We ran HSE06 on r²SCAN geometries on an O atom (bonded to 1 Ga and 2 Zn; 3.54 Å from the defect) at interstitial H (charge +1; as a hydroxyl; nearest metals Zn at 2.4 Å, Ga at 2.4 Å, Zn at 2.5 Å, Zn at 2.7 Å and Ga at 2.9 Å) in amorphous Ga-Zn oxide (Ga:Zn = 1:2) (remark: such values missed their lab check; a learned potential made the glass) and found that its quadrupole coupling C_Q of ¹⁷O is 4.78 MHz.